According to r2SCAN meta-GGA, Lu2Zr5O13 (lutetium zirconium oxide) (space group P1, triclinic) has a heat of formation of -3.7 eV/atom.

According to r2SCAN meta-GGA, SrLaAu2Si2 (strontium lanthanum gold silicide) (space group P-6m2, hexagonal) (non-spin-polarized) has a heat of formation of -0.8 eV/atom.

According to PBE0, TaBO4 (space group I41/a) has a heat of formation of -2.6 eV/atom.

At the r²SCAN+rVV10 level, Li5Tl3Br12 (lithium thallium bromide) (space group P-1, triclinic) shows a heat of formation of -1.2 eV/atom.

According to r2SCAN meta-GGA, Th3Mn2Co2Si4 (space group Immm) has a heat of formation of -0.6 eV/atom.

According to r²SCAN+rVV10, LuAuTe2 (lutetium gold telluride) (space group P3m1, trigonal) has a heat of formation of -0.9 eV/atom.

At the r2SCAN meta-GGA level, the Mg-Pd-Pb compound MgPd2Pb (space group Fm-3m, cubic) shows a heat of formation of -0.5 eV/atom.

According to r²SCAN+U+rVV10, Ca2FeTeCl4 (space group P-3m1, trigonal) has a heat of formation of -2.0 eV/atom.

According to r²SCAN+rVV10, Fe2ClF5 (space group Imm2) has a heat of formation of -2.3 eV/atom.

According to HSEsol, Ga3PTe3 (space group Cm, monoclinic) has a heat of formation of -0.4 eV/atom.

At the r2SCAN meta-GGA level, AlBO3 (aluminum orthoborate) (space group C2/c, monoclinic) shows a heat of formation of -2.9 eV/atom.

According to r2SCAN meta-GGA, the Sc-Mg-Ni compound Sc2MgNi2 (space group P4/mbm, tetragonal) (non-spin-polarized) has a heat of formation of -0.4 eV/atom.